Calculated properties

[r2SCAN+rVV10 with independent particles and HSE06's gap, at long wavelengths] K3NbSe4 [Pnma]: long-wave birefringence by independent particles = 0.046, long-wave refractive index by independent particles = 2.22
[r2SCAN+rVV10 with independent particles and HSE06's gap, at long wavelengths] LiGe2N3 [Cmc21]: long-wave birefringence by independent particles = 0.028, long-wave refractive index by independent particles = 2.13
[r2SCAN+rVV10 with independent particles and G0W0's gap, at long wavelengths] MgTeCl6 [R3, #146]: long-wave birefringence by independent particles = 0.044, long-wave refractive index by independent particles = 1.99
[r2SCAN+rVV10 with independent particles and r2SCAN+rVV10's gap, at long wavelengths] Rb2TeI6 [Fm-3m]: long-wave birefringence by independent particles = 0.000, long-wave refractive index by independent particles = 2.63
[r2SCAN with independent particles and HSE06's gap, at long wavelengths] CdGeO3 ilmenite: long-wave birefringence by independent particles = 0.013, long-wave refractive index by independent particles = 1.97
[r2SCAN with independent particles and HSE06's gap, at long wavelengths] RbTeO2F [P21/m]: long-wave birefringence by independent particles = 0.153, long-wave refractive index by independent particles = 1.70
[r2SCAN+rVV10 with independent particles and HSE06's gap, at long wavelengths] calcium zinc nitride (CaZn2N2) [P-3m1, #164]: long-wave birefringence by independent particles = 0.073, long-wave refractive index by independent particles = 2.49
[r2SCAN with independent particles and G0W0's gap, at long wavelengths] Ca2Mg2GeSi [P4mm]: long-wave birefringence by independent particles = 0.110, long-wave refractive index by independent particles = 3.77
[r2SCAN+rVV10 with independent particles and G0W0's gap, at long wavelengths] rhombohedral GeSe [R3m]: long-wave birefringence by independent particles = 0.169, long-wave refractive index by independent particles = 4.85 [experiment: GeSe (Pnma): refractive index = 4.25 (at 589 nm)]
[r2SCAN with independent particles and r2SCAN's gap, at long wavelengths] ilmenite-type CaPbO3: long-wave birefringence by independent particles = 0.084, long-wave refractive index by independent particles = 2.17
[r2SCAN+rVV10 with independent particles and HSE06's gap, at long wavelengths] CuGa2Se3I [Cm, #8]: long-wave birefringence by independent particles = 0.093, long-wave refractive index by independent particles = 2.63
[r2SCAN with independent particles and G0W0's gap, at long wavelengths] zirconium titanium oxide (ZrTiO4) [I-4m2, #119]: long-wave birefringence by independent particles = 0.071, long-wave refractive index by independent particles = 2.11 [experiment: ZrTiO4 (Pbcn): refractive index = 2.2 (film, at 500 nm)]